- Au2 Hg1 Sn1 Te4 (I-42m): optB88-vdW density of electronic states g(E) within roughly 0.2 eV on either side of the Fermi level 0.213 states/eV per atom
- FeB-type HfSi (Pnma), +1.5% biaxial strain in the (100) plane: optB86b-vdW density of electronic states g(E) within roughly 0.2 eV on either side of the Fermi level 0.228 states/eV per atom